{"compound": "ordered Sc0.75In0.25N", "space_group": "No. 215", "method": "PBE", "ΔH_f [eV atom⁻¹]": -1.20}